low-density amorphous InGaZnO4 (4.75 g/cm³), O atom (bonded to 1 In and 2 Ga; 2.91 Å from the defect) at an O vacancy holding one H (charge -1; as H on metal; the missing O was bonded to 1 In, 1 Ga and 2 Zn; nearest metals Zn at 1.7 Å, Ga at 2.0 Å, Zn at 2.3 Å, In at 2.5 Å and Zn at 3.2 Å)
functional: r²SCAN
remark: not checked against measurements; a learned potential made the glass; it may ionize in a larger cell; metals trap two of the electrons, and in HSE06 such forms are almost never as stable as charge +1; without the cell's charged background, about 0.2 eV higher per unit of positive charge; with the core hole its sign may differ
O 1s binding energy shift without final-state effects, relative to the O average in the defect-free film: 0.33 eV
initial-state ΔBE(O 1s) vs. the same atom without the defect: -0.04 eV

the reaction HfN* → Hf* + N* on Hf/N-terminated HfN(100)
functional: harmonic transition-state theory on RPBE//rev-vdW-DF2
remark: the program warned about an electronic state
log10(k_1/s⁻¹), forward step, T = 200 °C: -21.3
log10(k_1/s⁻¹), forward step, T = 300 °C: -15.4
log10(k_1/s⁻¹), forward step, T = 400 °C: -11.3
log10 of the reverse rate coefficient in s⁻¹ per surface site at 300 °C, for unit coverages of the reacting species: 11.4

diamond cubic silicon, carbon–vacancy defect pair (C_Si–V_Si), charge +1, C3v symmetry, local vibrational mode: the only one, 2-fold degenerate
functional: r²SCAN
wave number within the harmonic approximation: 719 cm-1
harmonic vibrational frequency (64-site supercell, single k-point): 711 cm-1
harmonic frequency with ¹³C substituted for ¹²C at the defect C atom: 696 cm-1

GaAl7N8 in Cm, interstitial Ta, an ordered alloy
functional: HSE
remark: a lower state may be missing; a charge may not be stable; this method missed its lab check on levels
PL FWHM (300 K, hole capture, initial charge +2): 0.56 eV

rock salt Al0.67Sc0.33N with Lu on 4.17% of the cation sites, stress-free, one quasi-random Al30Sc16Lu2N48 cell
functional: r²SCAN+rVV10
remark: this method missed its lab check
energy difference from the wurtzite phase, E − E_wurtzite: 112.5 meV per formula unit

tetragonal (P42/nmc) Hf0.5Zr0.5O2 with Y on 6.25% of the cation sites and compensating vacancies on 1.56% of the O sites, clamped to the polar phase's (111) plane at 0% biaxial strain, in its own lowest orientation, one quasi-random Hf15Zr15Y2O63 cell
functional: r²SCAN+rVV10
remark: this method missed its lab check
orientationally averaged static dielectric constant, clamped cell: 44.8
static permittivity normal to the film at fixed strain, with its fourfold axis at about 55° to the film's normal: 44.9
lowest principal clamped static permittivity ε^S: 20.3
intermediate principal low-frequency dielectric constant at constant strain, ionic plus electronic: 52.1
highest principal static k value at fixed strain: 62.0

the gas-phase reaction Bi(NEtMe)3 → BiH(NEtMe)2 + MeN=CHMe
functional: r²SCAN-D4//PBE0-D3(BJ)
remark: not checked against measurements
one-step enthalpic barrier at 298 K: 166.2 kJ mol⁻¹

reaction CN* → C* + N* on Si-terminated tetragonal WSi2(112)
functional: harmonic transition-state theory on r²SCAN+rVV10//rev-vdW-DF2
remark: the same calculation in rev-vdW-DF2 missed its lab check on barriers; the surface itself rearranges; a much lower path may exist
log10 of the reverse rate coefficient in s⁻¹ per surface site at 300 °C, for unit coverages of the reacting species: -7.2

chlorine substituting for nickel at the Σ7 (321)[-111] symmetric tilt grain boundary in CsCl-type NiAl, one solute atom per 0.92 nm²
functional: RPBE
remark: not checked against measurements; the solute relaxes over 1 Å off that site
segregation energy at the most stable site, relative to a substitutional site in bulk NiAl (negative = favorable segregation): -1.27 eV

gaseous PCl2(OEt), name: dichloro(ethoxy)phosphine
functional: ωB97X-D3(BJ)
ZPE: 2.054 eV

gaseous RuO3, name: ruthenium trioxide
functional: r²SCAN-D4//ωB97X-D3(BJ)
ionization energy without geometry relaxation: 10.76 eV

benzene adsorbed on α-cristobalite SiO2(101) with 4.9 single silanols per nm², coverage 0.61 per nm², intact
functional: r²SCAN+rVV10
E_def(surface): 0.07 eV
adsorbate preparation energy: 0.00 eV
interaction energy of the deformed adsorbate and surface: -0.61 eV
adsorption energy contribution from nonlocal vdW correlation: -0.26 eV

FeI(CO)3⁺ + CO + 2e⁻ channel in electron ionization of gas-phase FeI(CO)4
functional: PBE0-D3(BJ)//ωB97X-D3(BJ)
remark: not checked against measurements; a ground state's spin is unsure
minimum energy thermochemically required for the reaction at 0 K: 8.99 eV

short-circuited metal-ferroelectric-metal capacitor of P4mm BaTiO3(001) with RuO2-terminated SrRuO3(001) as the metal, 25 cation planes thick, ending in BaO, cubic perovskite SrRuO3 strained to fit the film, abrupt single-domain model, planes counted from the interface that the polarization points away from
functional: r²SCAN+rVV10
remark: not checked against measurements
mean cation Bader charge q_Bader in cation plane 13: 1.56 e
mean cation Bader charge q_Bader in cation plane 14: 2.30 e
mean cation Bader charge q_Bader in cation plane 15: 1.56 e
mean cation Bader charge q_Bader in cation plane 16: 2.30 e
mean cation Bader charge q_Bader in cation plane 17: 1.56 e
mean cation Bader charge q_Bader in cation plane 18: 2.30 e

zinc-blende CdTe in F-43m, interstitial H, in the lowest form on its migration path
functional: HSE
remark: not checked against measurements
algebraically smallest eigenvalue of P_ij, the elastic dipole tensor, in the +1 charge state with E_F at the valence-band edge (positive if the crystal expands): 5.0 eV
P_2 (principal elastic dipole components ordered P_1 ≤ P_2 ≤ P_3, positive = expansive), q = +1, E_F = E_VBM: 5.0 eV
maximum principal elastic dipole, charge +1, E_F − E_VBM = 0 (positive for expansion): 6.5 eV

bare Ru(0001) surface, 1,2-ethanedithiol adsorbed, 1.01 nm² cell
functional: transition-state theory on r²SCAN+rVV10
Arrhenius activation energy E_a,des for desorption of the intact molecule, T = 250 °C: 2.89 eV
log10 of the frequency factor for molecular desorption in s⁻¹ at 250 °C: 19.2
log10 k_des (k_des in s⁻¹) for desorption of the intact molecule at 150 °C: -15.3
log10 k_des (k_des in s⁻¹) for desorption of the intact molecule at 250 °C: -8.7
log10 k_des (k_des in s⁻¹) for desorption of the intact molecule at 350 °C: -4.3
log10 k_des (k_des in s⁻¹) for desorption of the intact molecule at 450 °C: -1.1

reaction TiI4* + SiI3* → TiI3* + SiI4* on Si-terminated TiSi(210) (axes b < c < a)
functional: optB88-vdW//rev-vdW-DF2
remark: this method puts whole depositions too far uphill; an adsorbate has partly split
ΔE of reaction with adsorbates at infinite separation: 0.13 eV

non-crystalline Ga2O3, Ga atom (with a share of the trapped electrons; neighbours O at 1.90, 1.91 and 1.92 Å; nearest metal Ga at 2.41 Å; 1.71 Å from the defect) at an O vacancy holding one H (charge -1; as H on metal; the missing O was bonded to 3 Ga; nearest metals Ga at 1.7 Å, Ga at 1.9 Å, Ga at 2.3 Å, Ga at 3.4 Å and Ga at 3.6 Å)
functional: HSE06 ΔSCF on r²SCAN geometries
remark: not checked against measurements; a learned potential made the glass; metals trap two of the electrons, and in HSE06 such forms are almost never as stable as charge +1; without the cell's charged background, about 0.2 eV higher per unit of positive charge
XPS chemical shift ΔE_b of the Ga 2p level relative to its mean in the defect-free film: -0.54 eV

gaseous B(SiH3)Cl2, name: dichloro(silyl)borane
functional: r²SCAN-D4//ωB97X-D3(BJ)
remark: not checked against measurements
ionization energy without geometry relaxation: 10.21 eV
adiabatic ionisation potential (AIP): 9.45 eV
vertical electron affinity: 0.57 eV
EA_ad: 0.98 eV
vertical detachment energy of the anion: 1.41 eV

reaction AlH2(CH3)(a) → AlH(CH3)(a) + H(a) on Al-terminated γ-TiAl(110)
functional: optB88-vdW//rev-vdW-DF2
remark: this method puts whole depositions too far uphill
ΔE of reaction with adsorbates at infinite separation: -0.41 eV

gaseous SeS⁺, doublet, cation of: selenium monosulfide
functional: ωB97X-D3(BJ)
ZPE: 0.043 eV
harm. freq.: 699 cm-1

vacuum-separated Hf0.5Zr0.5O2 (011) slab containing 6 cation layers and constructed from the monoclinic structure (space group P21/c), Hf and Zr in alternate planes, bare
functional: one-shot HSE06 on r²SCAN+rVV10 orbitals and geometries
remark: not checked against measurements; the k-mesh can miss a band edge
electron affinity (EA) based on the bulk conduction band edge, averaged over the top and bottom surfaces: 1.59 eV

the gas-phase insertion HfF4 + SiH2 → Hf(SiH2F)F3
functional: PW6B95-D3(BJ)//ωB97X-D3(BJ)
remark: the same calculation in ωB97M-V missed its lab check on activation energies
singlet TS enthalpy at 298 K with respect to the isolated reactants (step 2 of 2): -114.2 kJ mol⁻¹

La-substituted wurtzite GaN (33.3% cation-site substitution), (0001) film at +2% biaxial strain, one quasi-random Ga32La16N48 cell
functional: r²SCAN+rVV10
remark: this method missed its lab check
high-frequency relative permittivity ε_∞ perpendicular to c: 6.95
optical dielectric constant along the c-axis: 6.80